Mo$_3$Ag (space group Cmmm, No. 65) by LDA (remark: without LO-TO splitting) -> highest optical phonon frequency at Γ 256 cm⁻¹
HfTiAg (space group P4/nmm, No. 129) by HSE06 (remark: without LO-TO splitting) -> highest optical phonon frequency at Γ 291 cm⁻¹
Ta2V3Cu (space group R-3m) by r2SCAN (remark: without LO-TO splitting) -> highest optical phonon frequency at Γ 353 cm⁻¹
Sn$_6$GeSi$_3$ (space group R3m, No. 160) by PET-OMAD-S (machine-learned potential) (remark: without LO-TO splitting) -> highest optical phonon frequency at Γ 366 cm⁻¹
Mg$_4$RhCu$_3$ (space group P4/mmm, No. 123) by PBEsol (remark: without LO-TO splitting) -> highest optical phonon frequency at Γ 307 cm⁻¹
MgZrIrIn (space group F-43m), +3% uniaxial strain along [110], other dimensions held by PBEsol (remark: without LO-TO splitting) -> highest optical phonon frequency at Γ 294 cm⁻¹
MgCd$_2$WO$_6$ (space group R3, No. 146), under an applied pressure of 10 GPa by PBEsol (remark: without LO-TO splitting) -> highest optical phonon frequency at Γ 849 cm⁻¹
TaPt (space group Pmma, No. 51), under uniaxial strain of -2% in the [001] direction by EAM (force field) (remark: doubtful: it relaxed to a cell whose proportions differ from the given one's by over 8%; without LO-TO splitting) -> highest optical phonon frequency at Γ 157 cm⁻¹
CaMo2O4 (space group I41/amd), +3.6% uniaxial strain along [100] by r2SCAN (remark: without LO-TO splitting) -> highest optical phonon frequency at Γ 588 cm⁻¹
Tl2Se (space group P-3m1) by SevenNet-0 (machine-learned potential) (remark: doubtful: it relaxed to a cell whose proportions differ from the given one's by over 8%; without LO-TO splitting) -> highest optical phonon frequency at Γ 119 cm⁻¹
Hf2ZrS4Te2 (space group P3m1), at 4 GPa by r²SCAN+D3(BJ) (remark: without LO-TO splitting) -> highest optical phonon frequency at Γ 337 cm⁻¹
manganese (space group R$\bar{3}$m, No. 166) by PBEsol (remark: without LO-TO splitting) -> highest optical phonon frequency at Γ 294 cm⁻¹